Simulation summary

Crystal & System & Theory & Remark & ²⁵Mg Fermi contact term a$_{iso}$ [MHz] & b(²⁵Mg) = (A∥ − a)/2 [MHz] \\
\hline
magnesium oxide MgO & Rh$_{Mg}$ center, charge 0, spin 1/2, about D4h symmetry, nucleus: Mg with 6 O at 2.09 to 2.10 Å, 4.22 Å from the atom with the most spin, mean of 4 alike & HSE06 hybrid DFT & the isotropic part lacks core polarization & -0.73 & -0.10 \\